First-principles data

Within DFT (r2SCAN), a Cu3TiZn(001) slab (Cmcm) (remark: on (001), next to Cu and Ti) is found to have an E_ads(dissociated H2, adjacent fragments, r2SCAN) of -1.12 eV.

Within DFT (r2SCAN), a S2SeY4(10-17) slab (R-3m) (remark: on (10−17), next to Y) is found to have an E_ads(dissociated H2, adjacent fragments, r2SCAN) of -2.34 eV.

Within DFT (r2SCAN), a LaMg6Zn2(001) slab (P4/mmm) (remark: on the first side of (001), next to La and Mg) is found to have an E_ads(dissociated H2, adjacent fragments, r2SCAN) of -0.54 eV.

Within DFT (r2SCAN), the (110) surface of ZrZn (Pm-3m) (remark: on (110), next to Zn and Zr) is found to have an E_ads(dissociated H2, adjacent fragments, r2SCAN) of -2.05 eV.

Within DFT (r2SCAN), the (01-18) surface of Y2Zr2N3 (R-3m) (remark: on (01−18), next to Zr) is found to have an E_ads(dissociated H2, adjacent fragments, r2SCAN) of -2.13 eV.

a La2PS(10-14) slab (R-3m) was studied in DFT (r2SCAN) (remark: on (10−14), next to La), where its E_ads(dissociated H2, adjacent fragments, r2SCAN) equals 0.77 eV.

a Cd4Ge2Sr(041) slab (Cmmm) was studied in DFT (r2SCAN) (remark: on (041), next to Ge), where its E_ads(dissociated H2, adjacent fragments, r2SCAN) equals 0.44 eV.

Within DFT (r2SCAN), the (10-1) surface of Y4Ga2O (P21/m) (remark: on (10−1), next to Ga and Y) is found to have an E_ads(dissociated H2, adjacent fragments, r2SCAN) of -1.55 eV.

Within DFT (r2SCAN), a Bi2Ge2Zr5(100) slab (Cmce) (remark: on (100), next to Zr) is found to have an E_ads(dissociated H2, adjacent fragments, r2SCAN) of -1.64 eV.

Within DFT (r2SCAN), an Ag2HgS3SeSn(010) slab (Cm) (remark: on (010), next to Ag, Hg and S) is found to have an E_ads(dissociated H2, adjacent fragments, r2SCAN) of 0.12 eV.

Within DFT (r2SCAN), a Cd7MgTe8(110) slab (F-43m) (remark: on the MgCd3Te4 side of (110), next to Cd, Mg and Te) is found to have an E_ads(dissociated H2, adjacent fragments, r2SCAN) of 0.97 eV.

an AlN2Y3(10-10) slab (P6_3/mmc) was studied in DFT (r2SCAN) (remark: on (10−10), next to Al and Y), where its E_ads(dissociated H2, adjacent fragments, r2SCAN) equals -1.27 eV.

Within DFT (r2SCAN), the (0001) surface of Y2C electride (R-3m) (remark: on (0001), next to Y) is found to have an E_ads(dissociated H2, adjacent fragments, r2SCAN) of -2.14 eV.

Within DFT (r2SCAN), a Mg3O6Ru(10-11) slab (R-3) (remark: on the MgO side of (10−11), next to O) is found to have an E_ads(dissociated H2, adjacent fragments, r2SCAN) of -5.02 eV.

Within DFT (r2SCAN), a Ba3Rh4Zn4(110) slab (I-43m) (remark: on (110), next to Ba, Rh and Zn) is found to have an E_ads(dissociated H2, adjacent fragments, r2SCAN) of -1.25 eV.

Within DFT (r2SCAN), an Ag4InMg(001) slab (C2/m) (remark: on the MgAg2 side of (001), nearest to Ag) is found to have an E_ads(dissociated H2, adjacent fragments, r2SCAN) of 0.02 eV.

The (112) surface of WMn2B4 (Immm) was studied in DFT (r2SCAN) (remark: on (112), next to B, Mn and W), where its E_ads(dissociated H2, adjacent fragments, r2SCAN) equals -0.67 eV.

Within DFT (r2SCAN), the (100) surface of GaAl3P4 (P-43m) (remark: on (100), next to Al and P) is found to have an E_ads(dissociated H2, adjacent fragments, r2SCAN) of -0.81 eV.

Within DFT (r2SCAN), a C3Sc2Ta(010) slab (Immm) (remark: on (010), next to C) is found to have an E_ads(dissociated H2, adjacent fragments, r2SCAN) of -2.47 eV.

an OSc4(041) slab (Cmce) was studied in DFT (r2SCAN) (remark: on (041), next to Sc), where its E_ads(dissociated H2, adjacent fragments, r2SCAN) equals -2.47 eV.

The (10-10) surface of Hf4Al3 (P6/mmm) was studied in DFT (r2SCAN) (remark: on the Hf2Al side of (10−10), next to Al and Hf), where its E_ads(dissociated H2, adjacent fragments, r2SCAN) equals -1.63 eV.

Within DFT (r2SCAN), a Si3Th2(0001) slab (P6/mmm) (remark: on the Th side of (0001), next to Th) is found to have an E_ads(dissociated H2, adjacent fragments, r2SCAN) of -2.10 eV.

Within DFT (r2SCAN), a CeCuGeH(01-12) slab (P-3m1) (remark: on (01−12), next to Ce and Ge) is found to have an E_ads(dissociated H2, adjacent fragments, r2SCAN) of -0.67 eV.

Within DFT (r2SCAN), a N2TlY3(0001) slab (P6_3/mmc) (remark: on the Y side of (0001), next to Y) is found to have an E_ads(dissociated H2, adjacent fragments, r2SCAN) of -2.43 eV.

a Cu9Sn4Sr(001) slab (I4/mcm) was studied in DFT (r2SCAN) (remark: on (001), next to Cu, Sn and Sr), where its E_ads(dissociated H2, adjacent fragments, r2SCAN) equals 0.46 eV.

Within DFT (r2SCAN), the (10-11) surface of GdB2 (P6/mmm) (remark: on (10−11), next to B and Gd) is found to have an E_ads(dissociated H2, adjacent fragments, r2SCAN) of -1.25 eV.

a MgO4Zn3(010) slab (Pmc2_1) was studied in DFT (r2SCAN) (remark: on (010), next to O and Zn), where its E_ads(dissociated H2, adjacent fragments, r2SCAN) equals -0.41 eV.

The (001) surface of BaCu9Sn4 (I4/mcm) was studied in DFT (r2SCAN) (remark: on (001), next to Ba and Cu), where its E_ads(dissociated H2, adjacent fragments, r2SCAN) equals 0.35 eV.

Within DFT (r2SCAN), the (014) surface of Y3Pt4Ge6 (P21/m) (remark: on (014), next to Ge, Pt and Y) is found to have an E_ads(dissociated H2, adjacent fragments, r2SCAN) of -0.56 eV.

Within DFT (r2SCAN), the (211) surface of YMg4Ga2 (P42/mnm) (remark: on (211), next to Ga, Mg and Y) is found to have an E_ads(dissociated H2, adjacent fragments, r2SCAN) of -0.70 eV.

The (010) surface of Cu2HgSnSe3S (Cm) was studied in DFT (r2SCAN) (remark: on (010), next to Cu, Hg and Se), where its E_ads(dissociated H2, adjacent fragments, r2SCAN) equals 0.25 eV.

Within DFT (r2SCAN), a GeRhY(101) slab (Pnma) (remark: on (101), next to Rh and Y) is found to have an E_ads(dissociated H2, adjacent fragments, r2SCAN) of -1.19 eV.